DFT results

Formula, Symmetry, Case, Method, Remark, A_iso(¹⁷⁷Hf) [MHz], ¹⁷⁷Hf anisotropic hyperfine parameter b (A∥ = a + 2b) [MHz]
monoclinic hafnia, P2_1/c, "niobium at the hafnium position complexed with fluorine at the oxygen position, charge -1, spin 1/2, on the O site with 3 Hf at a mean 2.08 Å, about C1 symmetry, nucleus: Hf with 6 O at 2.04 to 2.20 Å and 1 F at 2.22 Å, 3.58 Å from the atom with the most spin", HSE, hardly checked against measurements for such a metal; this charge is never the stable one; the isotropic part lacks core polarization, 6.34, 0.24